When AgInGeSe4 [I-4] (+1.5% uniaxial strain along [001]) is calculated with DFT (r2SCAN), the lowest optical phonon at the zone centre (negative if imaginary) is 46.16 cm⁻¹.

We ran PET-MAD-S 1.6 (machine-learned potential) on rhombohedral Al7P2As3Sb2 [R3m] (ε_biax = +3% in the (10-10) plane) and found that its lowest optical phonon at the zone centre (negative if imaginary) is 36.60 cm⁻¹.

We ran SevenNet-0 (machine-learned potential) on tetragonal YZrPb [P4/nmm] and found that its lowest optical phonon at the zone centre (negative if imaginary) is 45.49 cm⁻¹.

When Ag2CuIn [I4/mmm] is calculated with PET-OMat-S (machine-learned potential), the lowest optical phonon at the zone centre (negative if imaginary) is 67.41 cm⁻¹.

We ran DFT-PBEsol on trigonal CaLaPt2Zn2 [P-3m1] and found that its lowest optical phonon at the zone centre (negative if imaginary) is 62.45 cm⁻¹.

When monoclinic Ca2Hf3O8 [C2/m] (shear strain of +1.5% between the [100] and [010] directions) is calculated with DFT-PBEsol, the lowest optical phonon at the zone centre (negative if imaginary) is 86.16 cm⁻¹, the mean electronic relative permittivity is 3.903 and the long-wavelength refractive index (mean over directions) is 1.976.

When hexagonal BaMgCd [P-6m2] (at the lattice parameters of BaMgAg) is calculated with BLYP, the lowest optical phonon at the zone centre (negative if imaginary) is 70.38 cm⁻¹.

We ran DFT (r2SCAN) on rhombohedral KNbO3 (ε = +1.5% along [1-100], all other strain components zero) and found that its lowest optical phonon at the zone centre (negative if imaginary) is 172.5 cm⁻¹.